Simulation summary

Ru2Si (space group Pnma) | r2SCAN+rVV10//rev-vdW-DF2 (remark: not checked against measurements) | free energy of formation at 200 °C from harmonic phonons -0.415 eV/atom | free energy of formation at 300 °C from harmonic phonons -0.417 eV/atom | free energy of formation at 400 °C from harmonic phonons -0.419 eV/atom
monoclinic Nb₆C₅ (space group C2/m, No. 12) | rev-vdW-DF2 (remark: not checked against measurements) | free energy of formation at 200 °C from harmonic phonons -0.674 eV/atom | free energy of formation at 300 °C from harmonic phonons -0.670 eV/atom | free energy of formation at 400 °C from harmonic phonons -0.666 eV/atom
hexagonal Pt₂B (space group P6₃/mmc, No. 194) | optB88-vdW//rev-vdW-DF2 (remark: not checked against measurements) | free energy of formation at 200 °C from harmonic phonons -0.183 eV/atom | free energy of formation at 300 °C from harmonic phonons -0.189 eV/atom | free energy of formation at 400 °C from harmonic phonons -0.194 eV/atom
Nb12O29 (space group C2/m) | rev-vdW-DF2 (remark: not checked against measurements; has imaginary modes; open d shells are described poorly without a U) | Gibbs free energy of formation at 200 °C from solid Nb and O₂ gas at 1 bar (harmonic approximation) -2.462 eV/atom | Gibbs free energy of formation at 300 °C from solid Nb and O₂ gas at 1 bar (harmonic approximation) -2.398 eV/atom | Gibbs free energy of formation at 400 °C from solid Nb and O₂ gas at 1 bar (harmonic approximation) -2.335 eV/atom
D022 niobium trialuminide | RPBE//rev-vdW-DF2 (remark: not checked against measurements) | free energy of formation at 200 °C from harmonic phonons -0.380 eV/atom | free energy of formation at 300 °C from harmonic phonons -0.372 eV/atom | free energy of formation at 400 °C from harmonic phonons -0.364 eV/atom
tetragonal PdO (space group P42/mmc) | rev-vdW-DF2 (remark: not checked against measurements; counts from a falsely ferromagnetic state of an element) | Gibbs free energy of formation at 200 °C from solid Pd and O₂ gas at 1 bar (harmonic approximation) -0.309 eV/atom | Gibbs free energy of formation at 300 °C from solid Pd and O₂ gas at 1 bar (harmonic approximation) -0.260 eV/atom | Gibbs free energy of formation at 400 °C from solid Pd and O₂ gas at 1 bar (harmonic approximation) -0.212 eV/atom
Mo4P3 (space group Pnma) | r2SCAN+rVV10//rev-vdW-DF2 (remark: not checked against measurements) | ΔG_f at T = 200 °C (harmonic, reference states: solid Mo, black P) -0.589 eV/atom | ΔG_f at T = 300 °C (harmonic, reference states: solid Mo, black P) -0.587 eV/atom | ΔG_f at T = 400 °C (harmonic, reference states: solid Mo, black P) -0.584 eV/atom
rock-salt hafnium(III) nitride (space group Fm3̄m, No. 225) | rev-vdW-DF2 (remark: not checked against measurements) | Gibbs free energy of formation at 200 °C from solid Hf and N₂ gas at 1 bar (harmonic approximation) -1.624 eV/atom | Gibbs free energy of formation at 300 °C from solid Hf and N₂ gas at 1 bar (harmonic approximation) -1.576 eV/atom | Gibbs free energy of formation at 400 °C from solid Hf and N₂ gas at 1 bar (harmonic approximation) -1.530 eV/atom
ZrBr3 (space group P63/mcm) | RPBE//rev-vdW-DF2 (remark: not checked against measurements; has imaginary modes; open d shells are described poorly without a U) | Gibbs free energy of formation at 200 °C from solid Zr and Br₂ gas at 1 bar (harmonic approximation) -1.077 eV/atom | Gibbs free energy of formation at 300 °C from solid Zr and Br₂ gas at 1 bar (harmonic approximation) -1.020 eV/atom | Gibbs free energy of formation at 400 °C from solid Zr and Br₂ gas at 1 bar (harmonic approximation) -0.963 eV/atom
orthorhombic molybdenum diphosphide (space group Cmc2₁, No. 36) | RPBE//rev-vdW-DF2 (remark: not checked against measurements) | ΔG_f at T = 200 °C (harmonic, reference states: solid Mo, black P) -0.491 eV/atom | ΔG_f at T = 300 °C (harmonic, reference states: solid Mo, black P) -0.485 eV/atom | ΔG_f at T = 400 °C (harmonic, reference states: solid Mo, black P) -0.479 eV/atom
Magnéli phase Ti₇O₁₃ | rev-vdW-DF2 (remark: not checked against measurements; has imaginary modes; open d shells are described poorly without a U) | Gibbs free energy of formation at 200 °C from solid Ti and O₂ gas at 1 bar (harmonic approximation) -2.886 eV/atom | Gibbs free energy of formation at 300 °C from solid Ti and O₂ gas at 1 bar (harmonic approximation) -2.826 eV/atom | Gibbs free energy of formation at 400 °C from solid Ti and O₂ gas at 1 bar (harmonic approximation) -2.767 eV/atom
CrB-type scandium monosilicide | optB88-vdW//rev-vdW-DF2 (remark: not checked against measurements) | free energy of formation at 200 °C from harmonic phonons -0.800 eV/atom | free energy of formation at 300 °C from harmonic phonons -0.797 eV/atom | free energy of formation at 400 °C from harmonic phonons -0.793 eV/atom
rhombohedral Nb₆Zn₇ (space group R3̄m, No. 166) | optB88-vdW//rev-vdW-DF2 (remark: not checked against measurements) | free energy of formation at 200 °C from harmonic phonons -0.089 eV/atom | free energy of formation at 300 °C from harmonic phonons -0.081 eV/atom | free energy of formation at 400 °C from harmonic phonons -0.074 eV/atom
monoclinic Cu₂P₇ (space group C2/m, No. 12) | RPBE//rev-vdW-DF2 (remark: not checked against measurements) | ΔG_f at T = 200 °C (harmonic, reference states: solid Cu, black P) -0.130 eV/atom | ΔG_f at T = 300 °C (harmonic, reference states: solid Cu, black P) -0.128 eV/atom | ΔG_f at T = 400 °C (harmonic, reference states: solid Cu, black P) -0.126 eV/atom
corundum divanadium trioxide (space group R3̄c, No. 167) | r2SCAN+rVV10//rev-vdW-DF2 (remark: not checked against measurements; open d shells are described poorly without a U; a lower electronic state may exist) | Gibbs free energy of formation at 200 °C from solid V and O₂ gas at 1 bar (harmonic approximation) -2.383 eV/atom | Gibbs free energy of formation at 300 °C from solid V and O₂ gas at 1 bar (harmonic approximation) -2.323 eV/atom | Gibbs free energy of formation at 400 °C from solid V and O₂ gas at 1 bar (harmonic approximation) -2.264 eV/atom
orthorhombic dicobalt silicide (space group Pnma, No. 62) | RPBE//rev-vdW-DF2 (remark: not checked against measurements; a lower electronic state may exist) | free energy of formation at 200 °C from harmonic phonons -0.392 eV/atom | free energy of formation at 300 °C from harmonic phonons -0.391 eV/atom | free energy of formation at 400 °C from harmonic phonons -0.390 eV/atom
rhombohedral nickelous oxide (space group R3̄m, No. 166) | rev-vdW-DF2 (remark: not checked against measurements; open d shells are described poorly without a U) | Gibbs free energy of formation at 200 °C from solid Ni and O₂ gas at 1 bar (harmonic approximation) -0.534 eV/atom | Gibbs free energy of formation at 300 °C from solid Ni and O₂ gas at 1 bar (harmonic approximation) -0.491 eV/atom | Gibbs free energy of formation at 400 °C from solid Ni and O₂ gas at 1 bar (harmonic approximation) -0.448 eV/atom
orthorhombic vanadium(V) fluoride (space group Pnma, No. 62) | rev-vdW-DF2 (remark: not checked against measurements; has imaginary modes) | Gibbs free energy of formation at 200 °C from solid V and F₂ gas at 1 bar (harmonic approximation) -2.452 eV/atom | Gibbs free energy of formation at 300 °C from solid V and F₂ gas at 1 bar (harmonic approximation) -2.388 eV/atom | Gibbs free energy of formation at 400 °C from solid V and F₂ gas at 1 bar (harmonic approximation) -2.325 eV/atom
3R-zirconium(II) chloride (space group R3m, No. 160) | RPBE//rev-vdW-DF2 (remark: not checked against measurements) | Gibbs free energy of formation at 200 °C from solid Zr and Cl₂ gas at 1 bar (harmonic approximation) -1.243 eV/atom | Gibbs free energy of formation at 300 °C from solid Zr and Cl₂ gas at 1 bar (harmonic approximation) -1.183 eV/atom | Gibbs free energy of formation at 400 °C from solid Zr and Cl₂ gas at 1 bar (harmonic approximation) -1.124 eV/atom
WO2F2 (space group Cmcm) | rev-vdW-DF2 (remark: not checked against measurements; has imaginary modes) | harmonic-approximation Gibbs energy of formation, T = 200 °C, references solid W, p(O₂) = 1 bar and p(F₂) = 1 bar -2.197 eV/atom | harmonic-approximation Gibbs energy of formation, T = 300 °C, references solid W, p(O₂) = 1 bar and p(F₂) = 1 bar -2.131 eV/atom | harmonic-approximation Gibbs energy of formation, T = 400 °C, references solid W, p(O₂) = 1 bar and p(F₂) = 1 bar -2.065 eV/atom
V8N (space group P42/mnm) | RPBE//rev-vdW-DF2 (remark: not checked against measurements) | Gibbs free energy of formation at 200 °C from solid V and N₂ gas at 1 bar (harmonic approximation) -0.218 eV/atom | Gibbs free energy of formation at 300 °C from solid V and N₂ gas at 1 bar (harmonic approximation) -0.202 eV/atom | Gibbs free energy of formation at 400 °C from solid V and N₂ gas at 1 bar (harmonic approximation) -0.186 eV/atom
TaBr5 (space group Pnma) | rev-vdW-DF2 (remark: not checked against measurements) | Gibbs free energy of formation at 200 °C from solid Ta and Br₂ gas at 1 bar (harmonic approximation) -0.856 eV/atom | Gibbs free energy of formation at 300 °C from solid Ta and Br₂ gas at 1 bar (harmonic approximation) -0.793 eV/atom | Gibbs free energy of formation at 400 °C from solid Ta and Br₂ gas at 1 bar (harmonic approximation) -0.731 eV/atom
rhombohedral B₁₃N₂ | optB88-vdW//rev-vdW-DF2 (remark: not checked against measurements; has imaginary modes; its phonons are doubtful) | harmonic Gibbs free energy of formation at 200 °C from α-boron and N₂ gas at 1 bar -0.187 eV/atom | harmonic Gibbs free energy of formation at 300 °C from α-boron and N₂ gas at 1 bar -0.177 eV/atom | harmonic Gibbs free energy of formation at 400 °C from α-boron and N₂ gas at 1 bar -0.167 eV/atom
orthorhombic V₆Si₅ (space group Ibam, No. 72) | optB88-vdW//rev-vdW-DF2 (remark: not checked against measurements) | free energy of formation at 200 °C from harmonic phonons -0.415 eV/atom | free energy of formation at 300 °C from harmonic phonons -0.410 eV/atom | free energy of formation at 400 °C from harmonic phonons -0.405 eV/atom
tetragonal Hf₃P (space group P4₂/n, No. 86) | RPBE//rev-vdW-DF2 (remark: not checked against measurements) | ΔG_f at T = 200 °C (harmonic, reference states: solid Hf, black P) -0.753 eV/atom | ΔG_f at T = 300 °C (harmonic, reference states: solid Hf, black P) -0.750 eV/atom | ΔG_f at T = 400 °C (harmonic, reference states: solid Hf, black P) -0.746 eV/atom
rhombohedral scandium trichloride (space group R3̄, No. 148) | optB88-vdW//rev-vdW-DF2 (remark: not checked against measurements; has imaginary modes) | Gibbs free energy of formation at 200 °C from solid Sc and Cl₂ gas at 1 bar (harmonic approximation) -2.106 eV/atom | Gibbs free energy of formation at 300 °C from solid Sc and Cl₂ gas at 1 bar (harmonic approximation) -2.048 eV/atom | Gibbs free energy of formation at 400 °C from solid Sc and Cl₂ gas at 1 bar (harmonic approximation) -1.990 eV/atom
o-Ni₄B₃ | r2SCAN+rVV10//rev-vdW-DF2 (remark: not checked against measurements) | free energy of formation at 200 °C from harmonic phonons -0.309 eV/atom | free energy of formation at 300 °C from harmonic phonons -0.311 eV/atom | free energy of formation at 400 °C from harmonic phonons -0.314 eV/atom
FeB-type hafnium monosilicide (space group Pnma, No. 62) | RPBE//rev-vdW-DF2 (remark: not checked against measurements) | free energy of formation at 200 °C from harmonic phonons -0.762 eV/atom | free energy of formation at 300 °C from harmonic phonons -0.757 eV/atom | free energy of formation at 400 °C from harmonic phonons -0.753 eV/atom
fluorite-type scandium(II) hydride | r2SCAN+rVV10//rev-vdW-DF2 (remark: not checked against measurements; counts from a magnetic state of an element, which rev-vdW-DF2 finds nonmagnetic) | Gibbs free energy of formation at 200 °C from solid Sc and H₂ gas at 1 bar (harmonic approximation) -0.538 eV/atom | Gibbs free energy of formation at 300 °C from solid Sc and H₂ gas at 1 bar (harmonic approximation) -0.488 eV/atom | Gibbs free energy of formation at 400 °C from solid Sc and H₂ gas at 1 bar (harmonic approximation) -0.439 eV/atom
cubic dirhodium phosphide (space group Fm3̄m, No. 225) | RPBE//rev-vdW-DF2 (remark: not checked against measurements) | ΔG_f at T = 200 °C (harmonic, reference states: solid Rh, black P) -0.746 eV/atom | ΔG_f at T = 300 °C (harmonic, reference states: solid Rh, black P) -0.744 eV/atom | ΔG_f at T = 400 °C (harmonic, reference states: solid Rh, black P) -0.742 eV/atom
cubic red copper oxide (space group Pn3̄m, No. 224) | RPBE//rev-vdW-DF2 (remark: not checked against measurements) | Gibbs free energy of formation at 200 °C from solid Cu and O₂ gas at 1 bar (harmonic approximation) -0.207 eV/atom | Gibbs free energy of formation at 300 °C from solid Cu and O₂ gas at 1 bar (harmonic approximation) -0.183 eV/atom | Gibbs free energy of formation at 400 °C from solid Cu and O₂ gas at 1 bar (harmonic approximation) -0.159 eV/atom
rhombohedral nickel(III) fluoride (space group R3̄, No. 148) | rev-vdW-DF2 (remark: not checked against measurements; open d shells are described poorly without a U) | Gibbs free energy of formation at 200 °C from solid Ni and F₂ gas at 1 bar (harmonic approximation) -1.348 eV/atom | Gibbs free energy of formation at 300 °C from solid Ni and F₂ gas at 1 bar (harmonic approximation) -1.285 eV/atom | Gibbs free energy of formation at 400 °C from solid Ni and F₂ gas at 1 bar (harmonic approximation) -1.224 eV/atom